Simulation summary

According to DFT (r2SCAN), an O atom (bonded to 2 Ga; to 2 Ga and 1 Zn without the defect; 1.47 Å from the defect) at interstitial H (charge -1; as a hydroxyl; nearest metals Zn at 2.2 Å, Ga at 2.5 Å, Ga at 2.7 Å, In at 2.8 Å and Ga at 3.0 Å) in amorphous In-Ga-Zn-O (In:Ga:Zn = 1:3:2) (remark: not checked against measurements; a learned potential made the glass; it may ionize in a larger cell; metals trap two of the electrons, and in HSE06 such forms are almost never as stable as charge +1; includes a lasting rearrangement of the glass; without the cell's charged background, about 0.2 eV higher per unit of positive charge; with the core hole its sign may differ) has an initial-state O 1s core-level binding energy shift relative to the O average in the defect-free film of -0.49 eV and an O 1s binding energy shift without final-state effects, relative to the same atom in the absence of the defect of -0.34 eV.
According to ωB97M-V//ωB97X-D3(BJ), the gas-phase ion-pair formation e⁻ + WClBr2 → WClBr⁺ + Br⁻ + e⁻ (remark: not checked against measurements) has a 0 K thermochemical threshold energy of 8.49 eV.
At the ωB97M-V//ωB97X-D3(BJ) level, the gas-phase dissociative ionization e⁻ + CoEt(CO)3 → CoEt(CO)2 + CO⁺ + 2 e⁻ (remark: not checked against measurements) shows a 0 K thermochemical threshold energy of 15.16 eV.
According to ωB97M-V/SMD//B3LYP-D4, the second transition state in the aqueous cleavage of the Si-B bond of SiH2(OH)-BH3⁻ (a cluster model of boron-doped silicon) by F⁻ (3 further explicit waters, etchant at 1 mol/L, direct path with no adduct; at this point: Si-F forms and Si-B breaks) (remark: continuum solvation is poor at so high a charge) has a Si-B WBO (bond to leaving group) of 0.22, a central Si atomic charge (IAO) of 1.24 e, a charge of the departing B atom in the intrinsic atomic orbital basis of -0.34 e and a Wiberg index for the partially formed Si-F bond of 0.07.